Calculated properties

At the r2SCAN+rVV10//rev-vdW-DF2 level, the reaction CCHCHCHC* → CHCHCHC* + C* on Ru(10-11) (remark: not checked against measurements) shows a reaction energy with each species adsorbed separately of -0.58 eV.
According to rev-vdW-DF2//r2SCAN+rVV10, the reaction [C5H7O2]* + Mo(PhEt)2 → [C5H7O2]Mo(PhEt)* + PhEt (Mo(PhEt)2 = bis(ethylbenzene)molybdenum) at a full inhibitor layer of acetylacetone (enol) (bound by Hacac → C5H7O2* + ½ H2; 3.3 per nm²) on bare molybdenum(110) (1.54 nm² cell) (remark: not checked against measurements) has a ΔE_r for non-interacting reactants going to non-interacting products of 1.67 eV.